Calculated properties

According to rSCAN, SiO2 in P1, triclinic has a calculated width of the largest electronic gap close to EF of 6.482 eV and a calculated E_gap (HOMO-LUMO) of 6.482 eV. As measured, SiO2 (amorphous, fused silica) has a band gap of 8.9 eV.
According to r2SCAN meta-GGA, gallium replacing silicon (Ga_Si) (site 3 of 3) in ordered Si0.875Ge0.125 in P-42m, tetragonal (+2.4% (001) epitaxial strain, dopant fraction 1/28) has a calculated width of the largest electronic gap close to EF of 0.298 eV and a calculated E_gap (HOMO-LUMO) of 0.000 eV.
At the PW91 level, antimony replacing tellurium (Sb_Te) in a sheet of MoTe2 (12.5% Sb doping) (remark: doubtful: the moment doesn't fit the electron count, so bands are partly filled on this k-mesh) shows a calculated width of the largest electronic gap close to EF of 0.767 eV and a calculated E_gap (HOMO-LUMO) of 0.000 eV.
At the DFT (PBE) level, neutral tungsten on the sulfur site (W_S) in a sheet of WSSe (36-atom supercell) shows a calculated width of the largest electronic gap close to EF of 0.784 eV and a calculated E_gap (HOMO-LUMO) of 0.113 eV.
At the optB86b-vdW level, magnesium replacing antimony (Mg_Sb) in AsSbSe3 in Pnma, orthorhombic (on 1 of 8 sublattice sites) shows a calculated width of the largest electronic gap close to EF of 0.298 eV and a calculated E_gap (HOMO-LUMO) of 0.000 eV.
According to PBE0, indium replacing silicon (In_Si) in willemite-II Si3N4 (on 1 of 12 sublattice sites) has a calculated width of the largest electronic gap close to EF of 4.793 eV, a calculated E_gap (HOMO-LUMO) of 0.000 eV, a total spin magnetic moment of the cell of 0.997 Bohr magnetons and a maximum local spin moment of 0.096 Bohr magnetons. In the lab, undoped Si3N4 (amorphous) shows a band gap of 5.0 eV (298 K).
At the HSE06 hybrid DFT level, Ge3Si in P3m1 shows a calculated width of the largest electronic gap close to EF of 0.654 eV and a calculated E_gap (HOMO-LUMO) of 0.654 eV.
At the DFT (PBE) level, ScInAl4N6 in Cm, monoclinic shows a calculated width of the largest electronic gap close to EF of 2.747 eV and a calculated E_gap (HOMO-LUMO) of 2.747 eV.
At the HSEsol level, rhombohedral BaTiO3 in R3m, rhombohedral shows a calculated width of the largest electronic gap close to EF of 4.041 eV and a calculated E_gap (HOMO-LUMO) of 4.041 eV. Experimentally, BaTiO3 (P4mm) has a band gap of 3.3 eV (n-type).
According to DFT-LDA, molybdenum replacing niobium (Mo_Nb) in YNbO4 in P2/c, monoclinic (on 1 of 4 sublattice sites) has a calculated width of the largest electronic gap close to EF of 2.536 eV and a calculated E_gap (HOMO-LUMO) of 0.026 eV. When undoped YNbO4 (C2/c) is measured, the band gap is 4.1 eV.
At the DFT (PBE) level, the neutral silver self-interstitial (Ag_i) in K2Ag2SeTe in P4mm, tetragonal (24-atom supercell) shows a calculated width of the largest electronic gap close to EF of 0.782 eV and a calculated E_gap (HOMO-LUMO) of 0.000 eV.
At the PBE+rVV10L level, a neutral oxygen vacancy (V_O) (next to 2 Hf) in Ba2ZrHfO6 in P4/mmm, tetragonal (30-atom supercell) shows a calculated width of the largest electronic gap close to EF of 2.612 eV and a calculated E_gap (HOMO-LUMO) of 0.194 eV.